Compound & System & Functional & Remark & Isotropic ²⁹Si hyperfine coupling a [MHz] & Axial ²⁹Si hyperfine coupling b (A∥ = a + 2b) [MHz] \\
\hline
Si (silicon) & cadmium in an interstitial position (Cd$_\text{i}$), charge +1, spin 1/2, about Td symmetry, nucleus: Si with 4 Si at 2.35 to 2.36 Å, 4.55 Å from the atom with the most spin, mean of 12 alike & r2SCAN on HSE06 geometries & this charge is never the stable one; probably depends on the cell's size; the isotropic part lacks core polarization & -2.05 & -0.92 \\